HISS predicts that a (100) slab of SrMg2PtGa (t ≈ 9 Å, outermost Ga atoms replaced with Al) has a work function of 3.37 eV.

HSE06 gives the Ta4FeZn(101) surface (space group P4/mcc) (7.8-Å-thick slab) a work function of 4.37 eV.

HSE06 predicts that a neutral Sn vacancy (site 1 of 2) in ScAgSn2Se4 (space group P2/m) (periodic cell with 32 atoms) has a computed widest DOS gap near the Fermi level E_F of 0.741 eV and a computed gap between the highest occupied and lowest unoccupied levels of 0.000 eV.

HSE12 predicts that the Y2Ni2Sn(010) surface (space group Immm) (11.1-Å-thick slab) has a density of states N(E) averaged over approximately E_F ± 0.2 eV of 0.422 states/eV per atom.

PBEsol gives the (001) surface of VCr2Pt8 (space group Immm) (11.5 Å film) a density of states N(E) averaged over approximately E_F ± 0.2 eV of 0.955 states/eV per atom, a spin polarization near the Fermi level of 31.57 % and a max. atomic spin moment m_s of 2.737 Bohr magnetons.

PET-OMAD-S (machine-learned potential) predicts that a Ga substitutional on In (6-fold site) in CsIn3 (space group F222) (1 out of 18) has a substitution energy of 0.14 eV.

optB88-vdW predicts that the ordered Sc0.5Al0.5N(11-20) surface (space group P3m1) (6.6-Å-thick slab) has an electron affinity of 2.06 eV.

r2SCAN gives the ordered In0.2Ga0.8P(11-20) surface (space group R3m) (7.8-Å-thick slab) an E_vac − E_VBM of 5.57 eV.

PBEsol gives the Cu2SnSSe2(110) surface (space group Cmc21) (5.9-Å-thick slab) an electron affinity of 4.60 eV.

PBEsol+DMFT gives Lu substituting for Mn in MnB (space group Cmcm) (25% Lu) a largest long-lived d-shell local moment in the paramagnetic state of 2.044 Bohr magnetons and a largest instantaneous d-electron local moment of 2.755 Bohr magnetons.

r2SCAN gives the Ti2VMoC4(11-20) surface (space group R3m) (4.5-Å-thick slab) an avg. NN distance r_NN of 2.033 Å, a slab thickness between the outermost nuclei of 3.133 Å and a shortest nearest-neighbor distance of 1.981 Å.

PET-MAD-S 1.6 (machine-learned potential) predicts that Li2MgZrSeS3 (space group Pm) has an E_form of -1.67 eV per atom.

PBEsol gives a Ca substitutional on Na in CsNaPH (space group P3m1) (1 out of 9) a computed widest DOS gap near the Fermi level E_F of 0.784 eV and a computed gap between the highest occupied and lowest unoccupied levels of 0.000 eV.

HSE12s gives the BaH4O2Br2(001) surface (space group C2/c) (3.8-Å-thick slab) an electron affinity of 1.78 eV.

r2SCAN predicts that a Cd substitutional on Ga (site 3 of 3) in Ga3AlNAs3 (space group Pmm2) (1 out of 12) has a substitution energy of 0.74 eV.

r2SCAN predicts that Sc5Co4Ga (space group P4/mmm) has a net spin moment of 0.15 Bohr magnetons per atom.

r2SCAN gives a (100) slab of BaAg2Ge2 (t ≈ 9 Å, outermost Ag atoms replaced with Cu) a computed bandgap of 0.00 eV.

HISS predicts that the Co3Ni2Si5(110) surface (space group P4/mmm) (3.9-Å-thick slab) (remark: doubtful: it includes the strain energy of another functional's geometry) has a surface energy of 1.14 J m⁻².

r2SCAN predicts that a Pb substitutional on Tl in Tl2ReCl6 (space group Fm-3m) (1 out of 8) (remark: not the ground state) has a total spin moment per cell of 11 Bohr magnetons and a max. atomic spin moment m_s of 1.871 Bohr magnetons.

r2SCAN predicts that a Cd substitutional on Au in YAuAl (space group Pnma) (1 out of 8) has a density of states N(E) averaged over approximately E_F ± 0.4 eV of 0.462 states/eV per atom.

PBEsol predicts that Mg2Cd3SeTe4 (space group R3m) has a Debye temperature (elastic) of 171.2 K.

r2SCAN gives La2Pt2NiPd7 (space group C2/m) a volume per atom of 18.0 A^3/atom.

MS-B86bl predicts that the PdPtGe(100) surface (space group P4/nmm) (7.7-Å-thick slab) has a density of states N(E) averaged over approximately E_F ± 0.2 eV of 0.432 states/eV per atom.

PBEsol gives the Cs2PdTe2(010) surface (space group Immm) (16.4-Å-thick slab) an electron affinity of 3.38 eV.